Simulation summary

| Formula | System | Theory | Remark | E_ads of the molecule (negative = bound) [eV] |
|---|---|---|---|---|
| amorphous SiO2 with 4.1 OH per nm² | MoCl5 adsorbed on a full inhibitor layer of acetic acid (bound by AcOH + OH* → C2H3O2* + H2O; 3.4 per nm²), 1.45 nm² cell | HSE06-D3(BJ)//r2SCAN+rVV10 | not checked against measurements; one patch of a glass that a learned potential made; the slab has a lower form | -1.16 |